Simulation summary

## ZnO, Au substituting for Zn, charge -1, atom: Zn with 4 O at 1.90 to 2.02 Å, 3.9 Å from the defect
PBEsol ΔSCF on r2SCAN geometries results
remark: such values missed their lab check, which had only other elements
Zn 2p core-level shift (CLS) referenced to the ideal bulk crystal: -0.58 eV

## reaction Ru(EtCp)(dmpd)* → Ru(EtCp)* + dmpd* on Ru(0001) precovered with 5.0 H per nm², 1.59 nm² cell, dmpd: 2,4-dimethylpentadienyl
harmonic transition-state theory on rev-vdW-DF2 results
remark: this method missed its lab check on clean surfaces' barriers; the search may have missed a lower arrangement of the layer; DFT didn't follow the whole path; may be too fast, as any rise to the separated fragments isn't counted
log10(kf/s⁻¹) at 200 °C: 6.3
log10(kf/s⁻¹) at 300 °C: 7.4
log10(kf/s⁻¹) at 400 °C: 8.3

## ZB AlN containing 4.17% boron (cation basis), stress-free, one quasi-random Al46B2N48 cell
HSE06 on r2SCAN+rVV10 geometries results
remark: not checked against measurements
VBO vs. wurtzite phase, anion-site alignment: -0.17 eV
ΔEc relative to wurtzite (anion-aligned): -1.33 eV

## OH-terminated amorphous Al₂O₃ (7.2 OH nm⁻²), Mo(CO)6 adsorbed on a full inhibitor layer of hexafluoroacetylacetone (enol) (bound by Hhfac + OH* → C5HO2F6* + H2O; 2.7 per nm²), 1.11 nm² cell
r2SCAN+rVV10 results
remark: not checked against measurements; one patch of a glass that a learned potential made; the slab has a lower form
non-dissociative adsorption energy (negative if bound): -0.55 eV

## gaseous TaO(OMe)3⁺, doublet, cation of: trimethoxooxotantalum
ωB97X-D3(BJ) results
Hirshfeld atomic charge of Ta: 1.05 e
charge from Hirshfeld population analysis on the lone O bound to the central Ta: -0.14 e
lowest charge on any coordinated methoxy group from Hirshfeld population analysis: 0.03 e
maximum methoxo ligand charge (Hirshfeld): 0.05 e
Hirshfeld atomic spin population of tantalum: 0.02
Hirshfeld spin population ρ_spin of the single-atom O substituent on the central Ta: 0.90

## melt-quenched amorphous InGaZnO₄ (quench rate 3 K/ps), Zn atom (bonded to 4 O at 1.97 to 1.99 Å), defect-free, quenched sample 1
HSE06 on r2SCAN geometries results
remark: such values missed their lab check; a learned potential made the glass
nuclear quadrupole coupling constant C_Q of ⁶⁷Zn: -18.2 MHz

## single interstitial In atom in a-Ta₃₆Si₁₄N₅₀, relaxed from the largest voids, mean over sites
r2SCAN results
remark: a learned potential made the glass
net Bader charge on In at the saddle point of the lowest-barrier jump: 0.76 e
volume of the Bader basin of In at the easiest hop's saddle: 17.9 Å³
magnetic moment of In at the saddle point of the jump with the lowest migration barrier: 0.0 μ_B
shortest interatomic distance to In at the saddle point of the minimum-barrier jump: 2.24 Å

## OH-terminated amorphous SiO₂ (4.1 OH nm⁻²), reaction OH* + AcOH → OAc* + H2O (AcOH = acetic acid), 1.45 nm² cell, gas at 10 Pa
transition-state theory on HSE06-D3(BJ)//r2SCAN+rVV10 results
remark: r2SCAN+rVV10 missed its lab check on sticking probabilities; one patch of a glass that a learned potential made; the slab has a lower form
log10 of the net rate per site in s⁻¹ at 150 °C, ignoring competing reactions: -1.7
log10 of the net rate per site in s⁻¹ at 250 °C, ignoring competing reactions: -1.6
log10 of the net rate per site in s⁻¹ at 350 °C, ignoring competing reactions: -1.6
log10 of the net rate per site in s⁻¹ at 450 °C, ignoring competing reactions: -1.5

## C at the coincidence interface of Mo(110) with N-terminated TiN(111), one solute atom per 0.98 nm², matched at 14:13 surface cells, rotated by 0.8°, TiN strained by 0.2% and -2.7%
PBEsol results
remark: the same calculation in r2SCAN missed its lab check; an idealized interface, with no sites tried inside the TiN; the fracture surfaces are metastable
solute-induced change in the work of separation per solute atom in the Rice-Wang model, solute on the Mo side after fracture (negative = embrittling): -0.81 eV

## AlN(0001), with NH2 on three in four of the top Al atoms and NH3 on the rest, reaction N-H* + Ru(dmbd)(CO)3 → N-Ru(CO)3(dmbd·H)* (Ru(dmbd)(CO)3 = tricarbonyl(2,3-dimethylbutadiene)ruthenium), 1.00 nm² cell
optB88-vdW//r2SCAN+rVV10 results
remark: r2SCAN+rVV10 missed its lab check on barriers; the polar slab has an unscreened field
reaction barrier from the adsorbed state: 2.57 eV
ΔE‡ relative to the separated reactants: 1.77 eV

## reaction Mo((CH3)3CN)2(N(CH3)2)2* → Mo(CH3C(CH2)(CH3)N)((CH3)3CN)(N(CH3)2)2* + H* on Mo(110) precovered with 4.6 NH per nm², 1.75 nm² cell
rev-vdW-DF2 results
stretched C-H bond length in the TS geometry (bond breaking): 1.56 Å
magnitude of the imaginary frequency at the transition state in the rigid-slab approximation: 1072 1/cm
net Bader charge on the adsorbate in the activated complex: -1.99 e
ZPE(TS) − ZPE(reactant state): -0.18 eV

## gas-phase dissociative ionization e⁻ + Sn(allyl)Me3 → SnMe3⁺ + allyl + 2 e⁻
ωB97M-V//ωB97X-D3(BJ) results
remark: not checked against measurements
0 K thermochemical threshold energy: 8.64 eV

## tetragonal TiAl (#123), free-standing 0.95 nm diameter [001] nanowire, indices of the four-atom cell, 18 atoms per repeat, as Al9Ti9
r2SCAN results
remark: magnetic here, unlike the bulk, perhaps spuriously; a lower magnetic state may have been missed
g(EF), electronic density of states per atom at the Fermi level: 0.395 states/(eV atom)

## gas-phase dissociation MoCl4(NCMe)⁺ → MoCl3(NCMe) + Cl⁺, NCMe: acetonitrile
ωB97M-V//ωB97X-D3(BJ) results
remark: not checked against measurements
reaction energy for dissociation at 0 K: 8.10 eV

## wurtzite Al₀.₇₅Sc₀.₂₅N doped with 2.08% B on the cation sites, stress-free, one quasi-random Al35Sc12BN48 cell
r2SCAN results
remark: the same calculation in r2SCAN+rVV10 missed its lab check
electromechanical coupling coefficient k_t²: 15.0 %

## freestanding HfO₂ membrane with (111) faces and 5 cation layers, derived from the polar oIII polymorph (Pca2_1), polar axis c, with 4 × (O replaced by NH) on each face per 45 Å² cell
r2SCAN+rVV10 results
remark: not checked against measurements
fraction of the bulk polar displacement present at the slab centre, along the bulk polar direction: 74 %
abs. IP polar displacement, cations vs. anions, film center: 0.213 Å
out-of-plane cation displacement relative to the anions at the slab centre (towards the positive face): 0.066 Å

## ZrO2 (P42/nmc), interstitial H
r2SCAN results
distance between H and its nearest neighbor O in the +1 charge state: 1.03 Å

## isolated system of one neutral hydrogen atom and one neutral tin atom, lowest electronic state found, spin-unrestricted
scalar-relativistic r2SCAN results
number of excess majority-spin electrons at a distance of 1.2 Å: 1
number of excess majority-spin electrons at a distance of 1.3 Å: 1
number of excess majority-spin electrons at a distance of 1.4 Å: 1

## pseudomorphic Re/Pt(100)
PBEsol results
remark: the same calculation in r2SCAN+rVV10 missed its lab check on wetting
ΔEf (ML 1) per atom vs. unstrained bulk metal, negative for wetting: 0.92 eV
per-atom energy of added monolayer 2 with the unstrained bulk metal as zero: -0.25 eV
per-atom energy of added monolayer 3 with the unstrained bulk metal as zero: 0.02 eV
γ(1 ML/substrate) − γ(bare substrate), with μ_metal = E_bulk: 1.93 J m⁻²
average energy per atom to desorb the whole first monolayer as free atoms: 7.86 eV
energy cost per atom of placing the first monolayer in the second layer, with the substrate's top layer above it: -1.56 eV

## Si substituting for Co at the Σ9 (221)[1-10] symmetric tilt grain boundary in fluorite CoSi2, one antisite atom per 1.27 nm²
r2SCAN results
remark: not checked against measurements
embrittling potency per antisite atom in the Rice-Wang model, in the sign convention negative = embrittler and positive = cohesion enhancer, antisite atom not moved from its as-cleaved site: -0.89 eV
change in the work of separation per area (antisite atom left where the cleavage finds it): -0.11 J/m²
free-surface segregation energy from a substitutional site in bulk CoSi2 (negative if bound) (antisite atom left where the cleavage finds it): -1.11 eV

## clean Cu(111) surface versus an a-HfO₂ surface with 6.7 OH groups per nm², initial uptake of tetrakis(tert-butoxo)hafnium after the inhibitor butylphosphonic acid (100 Pa; a layer with a one-molecule gap in each cell wherever it stays), precursor at 10 Pa
transition-state theory on optB88-vdW//r2SCAN+rVV10 (no better than guessing on published processes) results
remark: r2SCAN+rVV10 missed its lab check on sticking probabilities; first steps on ideal surfaces, not a film's selectivity; one patch of a glass that a learned potential made; the limits are for a further step that takes 1 s or no time; this approach missed its lab check on selectivity; uptake on Cu(111) is rough; uptake on HfO2 is rough
lower limit of log_10[R_uptake(Cu(111))/R_uptake(HfO₂)] at 150 °C: -31.9
lower limit of log_10[R_uptake(Cu(111))/R_uptake(HfO₂)] at 250 °C: -25.7
lower limit of log_10[R_uptake(Cu(111))/R_uptake(HfO₂)] at 350 °C: -21.4
upper limit of the common logarithm of the uptake rate on Cu(111) divided by that on HfO₂, 150 °C: -28.3
upper limit of the common logarithm of the uptake rate on Cu(111) divided by that on HfO₂, 250 °C: -22.6
upper limit of the common logarithm of the uptake rate on Cu(111) divided by that on HfO₂, 350 °C: -18.6

## gas-phase ion-pair formation e⁻ + TeCl(OMe) → TeCl⁻ + OCH3⁺ (rearranged) + e⁻
PBE0-D3(BJ)//ωB97X-D3(BJ) results
remark: not checked against measurements
0 K thermochemical threshold energy: 7.17 eV

## CHCNH₂ on Ni/Si-terminated NiSi(111)
detailed balance with unit sticking on RPBE//rev-vdW-DF2 results
remark: the same calculation in rev-vdW-DF2 missed its lab check on binding energies
log10 of the desorption rate constant in s⁻¹ at 200 °C: -6.9
log10 of the desorption rate constant in s⁻¹ at 300 °C: -2.5
log10 of the desorption rate constant in s⁻¹ at 400 °C: 0.6

## In-Zn-O in the amorphous phase (In:Zn at. ratio 1:5), Zn atom (neighbours O at 1.88, 1.93 and 1.95 Å; H at 1.74 Å; nearest metal Zn at 2.92 Å; 1.74 Å from the defect) at interstitial H (charge 0; as H on metal; nearest metals Zn at 1.7 Å, Zn at 1.7 Å, Zn at 2.4 Å, Zn at 2.5 Å and Zn at 2.9 Å)
LAK on r2SCAN geometries results
remark: a learned potential made the glass; the structure isn't a minimum in HSE06; this form is never the stable one in HSE06
Ns↑ − Ns↓ in the atom's PAW sphere: -0.008 electrons
p component of the local spin magnetization in the PAW sphere: 0.013 electrons
nd↑ − nd↓ in the atom's PAW sphere: 0.048 electrons